First-principles data

Task: estimate the r2SCAN+rVV10 result for ReMnF₆ (R-3).
Answer: E_form -2.57 eV per atom

Q: What does r2SCAN meta-GGA give for pyrite FeS₂ (Pa-3) (spin-unpolarized)?
A: The E_form is -0.51 eV per atom.
Measurements on FeS2 (Pa-3) find a formation enthalpy of -177.5 kJ/mol (298 K).